At the optB88-vdW level, Pb2In2S3Po2 (P-3m1) (+2.4% biaxial strain parallel to (0001), zero out-of-plane strain) shows an average DOS within approximately ±0.2 eV of the Fermi level of 0.064 states/eV per atom. At the PBEsol level, Na2HI (P4/mmm) (remark: doubtful) shows a CBM effective mass of 0.41 mₑ. According to r2SCAN, Cu4PtNi (Pm) has a volume per atom of 12.0 A^3/atom. At the MACE-MPA-0 (machine-learned potential) level, KNaZn3O4 (Cm) shows a formation enthalpy of -1.53 eV atom⁻¹. At the MACE-MPA-0 (machine-learned potential) level, Sc4ZrSe (C2/c) shows a formation enthalpy of -0.40 eV atom⁻¹. According to MS-PBEl, FePd2Ga (P4/mmm) (remark: doubtful: it includes the strain energy of another functional's geometry) has a formation enthalpy of -0.39 eV atom⁻¹. According to HSE06, LaInWO6 (P312) has a calculated smallest direct gap of 4.265 eV. At the PBEsol level, CaLa3Se4 (Cmmm) shows a bulk modulus K of 70 GPa. At the PBEsol+DMFT level, MnAu4Mg3 (I4/mmm) (+2.25% biaxial strain parallel to (001), zero out-of-plane strain) shows a maximum dynamically screened moment of a d shell in the paramagnetic state of 3.740 Bohr magnetons and a highest instantaneous on-site magnetic moment of the d electrons of 3.825 Bohr magnetons. According to BEEF-vdW, Cu2Au3Ge (Cmmm) has a volume per atom of 16.6 A^3/atom. At the r2SCAN level, MgCd4O5 (I4/m) shows a formation enthalpy of -1.57 eV atom⁻¹. According to LDA, BaPb2Hf3O9 (Cmmm) (remark: doubtful: it includes the strain energy of another functional's geometry) has a formation enthalpy of -3.21 eV atom⁻¹. According to r2SCAN, BaCrFeP2O8 (R3) has a mass per unit volume of 4.588 g/cm^3, an average nearest-neighbor distance of 1.723 Å, a lattice parameter a of 4.815 Å, a lattice parameter c of 23.53 Å and a mean Cr-site bond distance (CN = 6) of 2.047 Å. According to PET-OMAD-S (machine-learned potential), PbMgSSe (P2/m) has a bulk modulus K of 61 GPa. According to r2SCAN, ZrNbCN (Pmma) (+1% biaxial strain in the (001) plane) has a reflectivity at 589 nm of 39.93 %, a refractive index n (λ = 589 nm) of 2.382, an Im(ñ) at 589 nm of 2.103, a refractive index n (λ = 193 nm) of 2.265 and an Im(ñ) at 193 nm of 2.332. At the HSE06+BSE level, LuS2 (C2/m) shows a 589 nm refractive index with excitonic contributions included of 2.796.